Simulation summary

β-Si₃N₄(0001) passivated by 6.0 NH₂ and 6.0 NH per nm², etch step (*N)2(*NH)Si(NH2) + HCl(g) + H2O(g) → (*N)2(*NH)SiCl + H2O(g) + NH3(g) (HCl replacing NH2, with H2O as the proton's relay), simulation cell with a 1.50 nm² cross-section parallel to the surface | RPBE//r2SCAN+rVV10 (remark: not checked against measurements; a proton is already shared or passed in the adsorbed state) | total binding energy of the two co-adsorbed molecules before reaction (negative if bound): -0.98 eV